Simulation summary

Compound & Symmetry & System & Functional & Remark & Result \\
\hline
SrCl2 & P-3m1 & - & r2SCAN+D3(BJ) & - & lowest ω_opt(Γ) (< 0 if imaginary) 164.9 cm-1 \\
cubic Cs2KAuF6 & Fm-3m & - & DFT-LDA & doubtful: a missing or small moment may come from starting with too little spin, or none & lowest ω_opt(Γ) (< 0 if imaginary) -25.43 cm-1 \\
CsPdO6Br & P312 & - & DFT-LDA & - & lowest ω_opt(Γ) (< 0 if imaginary) 59.67 cm-1; average electronic part of the relative permittivity 5.045; isotropically averaged refractive index n(λ → ∞) 2.246 \\
NaLi2F3 & I4/mmm & - & PET-MAD-S 1.6 (machine-learned potential) & - & lowest ω_opt(Γ) (< 0 if imaginary) -39.14 cm-1 \\
C11b Cr2Al & I4/mmm & -1.6% biaxial strain in the (110) plane & HISS & - & lowest ω_opt(Γ) (< 0 if imaginary) 265.5 cm-1 \\
AlVO4 & F-43m & +2% biaxial strain in the (001) plane & CHGNet 0.3.0 (machine-learned potential) & - & lowest ω_opt(Γ) (< 0 if imaginary) -84.43 cm-1 \\
tetragonal YZrSb & P4/nmm & - & DFT (PBEsol) & - & lowest ω_opt(Γ) (< 0 if imaginary) 88.61 cm-1 \\
rhombohedral NaGdSe2 & R-3m & - & r2SCAN meta-GGA & - & lowest ω_opt(Γ) (< 0 if imaginary) 108.1 cm-1 \\
hexagonal Rb2NaP & P6_3/mmc & -0.75% biaxial strain in the (0001) plane & PET-OMAD-S (machine-learned potential) & - & lowest ω_opt(Γ) (< 0 if imaginary) 49.52 cm-1 \\
rhombohedral Sn7Si & R3m & +0.75% biaxial strain in the (11-20) plane & PET-OMAD-S (machine-learned potential) & - & lowest ω_opt(Γ) (< 0 if imaginary) 25.50 cm-1 \\
cubic ScZrRuIr & F-43m & - & r2SCAN meta-GGA & - & lowest ω_opt(Γ) (< 0 if imaginary) 163.6 cm-1 \\
tetragonal SrPbCl4 & P4/mmm & - & r2SCAN meta-GGA & - & lowest ω_opt(Γ) (< 0 if imaginary) 41.03 cm-1; average electronic part of the relative permittivity 3.484; isotropically averaged refractive index n(λ → ∞) 1.867 \\
trigonal Be3Hg5S6Se2 & P3m1 & - & PET-OMat-S (machine-learned potential) & - & lowest ω_opt(Γ) (< 0 if imaginary) 12.57 cm-1 \\
tetragonal Ba2AlO3Cl & P4/nmm & - & r2SCAN meta-GGA & - & lowest ω_opt(Γ) (< 0 if imaginary) 41.60 cm-1; average electronic part of the relative permittivity 3.599; isotropically averaged refractive index n(λ → ∞) 1.897; ne − no -0.016 \\
rhombohedral MgYScHfO6 & R3 & -1.2% biaxial strain in the (0001) plane & DFT (PBEsol) & - & lowest ω_opt(Γ) (< 0 if imaginary) 146.5 cm-1; average electronic part of the relative permittivity 4.326; isotropically averaged refractive index n(λ → ∞) 2.080; ne − no -0.035 \\
tetragonal Ti4Cr & I4/m & -1.5% biaxial strain in the (001) plane & CHGNet 0.3.0 (machine-learned potential) & - & lowest ω_opt(Γ) (< 0 if imaginary) 95.54 cm-1 \\
monoclinic Fe2CoPt3 & P2/m & - & PET-OMat-S (machine-learned potential) & - & lowest ω_opt(Γ) (< 0 if imaginary) 68.48 cm-1 \\
trigonal ZrPtSe2Te2 & P3m1 & - & HSE06+D3(BJ) & - & lowest ω_opt(Γ) (< 0 if imaginary) 40.33 cm-1 \\
tetragonal Nb4CN & I-4m2 & - & PET-OMAD-S (machine-learned potential) & - & lowest ω_opt(Γ) (< 0 if imaginary) 147.1 cm-1 \\
beta-gallium monosulfide & - & +2.4% shear strain between [1-100] and [0001] & r2SCAN+D3(BJ) & - & lowest ω_opt(Γ) (< 0 if imaginary) 20.13 cm-1 \\
trigonal GeSi4C5 & P3m1 & - & PET-MAD-S 1.6 (machine-learned potential) & - & lowest ω_opt(Γ) (< 0 if imaginary) 133.8 cm-1; average κL at 300 K 229.5 W/m·K; in-plane (⊥ c) lattice thermal conductivity at 300 K 281.7 W/m·K; c-axis phonon thermal conductivity κph at T = 300 K 125.1 W/m·K; direction-averaged lattice contribution to the thermal conductivity at 300 K with every element isotopically pure 286.6 W/m·K \\
BeSe & P-3m1 & - & r2SCAN+D3(BJ) & - & lowest ω_opt(Γ) (< 0 if imaginary) 95.99 cm-1; c-axis phonon thermal conductivity κph at T = 300 K 2.414 W/m·K \\
orthorhombic La3As2Te & Immm & - & HISS & - & lowest ω_opt(Γ) (< 0 if imaginary) 72.04 cm-1 \\
tetragonal Fe3Co4Ge & P4/mmm & at 4 GPa & HSE06 hybrid DFT & - & lowest ω_opt(Γ) (< 0 if imaginary) 173.1 cm-1 \\
cubic RuPtP & F-43m & - & DFT (PBEsol) & - & lowest ω_opt(Γ) (< 0 if imaginary) 217.3 cm-1; electron-phonon coupling constant λ 0.223; electron mean free path at 300 K 19.97 nm \\
tetragonal TaRu5Si4 & P4/mmm & - & PET-OMat-S (machine-learned potential) & - & lowest ω_opt(Γ) (< 0 if imaginary) 39.77 cm-1 \\
tetragonal ruthenium(VIII) oxide (RuO4) & I-42m & at 6 GPa & optB88-vdW & - & lowest ω_opt(Γ) (< 0 if imaginary) 169.8 cm-1 \\
BaLa2InN & P4/mmm & - & HSE06 hybrid DFT & - & lowest ω_opt(Γ) (< 0 if imaginary) -110.6 cm-1 \\
WPtCu & P4/nmm & +2% biaxial strain in the (110) plane, other dimensions held & r2SCAN meta-GGA & - & lowest ω_opt(Γ) (< 0 if imaginary) 43.02 cm-1 \\
BaMg2P2O8 & R-3 & - & PET-OMat-S+D3(BJ) (machine-learned potential) & - & lowest ω_opt(Γ) (< 0 if imaginary) 87.30 cm-1; average κL at 300 K 3.808 W/m·K; in-plane (⊥ c) lattice thermal conductivity at 300 K 4.672 W/m·K; c-axis phonon thermal conductivity κph at T = 300 K 2.081 W/m·K; direction-averaged lattice contribution to the thermal conductivity at 300 K with every element isotopically pure 3.849 W/m·K \\
tetragonal Zn2SSe & P-4m2 & at 4.5 GPa & HSE06 hybrid DFT & - & lowest ω_opt(Γ) (< 0 if imaginary) 59.98 cm-1 \\
Al2PSb & R3m & at 1 GPa & r2SCAN meta-GGA & - & lowest ω_opt(Γ) (< 0 if imaginary) 45.78 cm-1; average κL at 300 K 25.39 W/m·K; in-plane (⊥ c) lattice thermal conductivity at 300 K 30.98 W/m·K; direction-averaged lattice contribution to the thermal conductivity at 300 K with every element isotopically pure 25.68 W/m·K \\